the gas-phase protolysis SiH3N(CH3)2 + HCl → SiH2ClN(CH3)2 + H2 by transition-state theory with Eckart tunneling on r2SCAN-D4//ωB97X-D3(BJ) (remark: the same calculation in ωB97M-V missed its lab check on rates) → log10 k_HPL at 100 °C (k in cm³/molecule/s) -26.6, log10 k_HPL at 200 °C (k in cm³/molecule/s) -23.8, log10 k_HPL at 300 °C (k in cm³/molecule/s) -22.0, log10 k_HPL at 400 °C (k in cm³/molecule/s) -20.7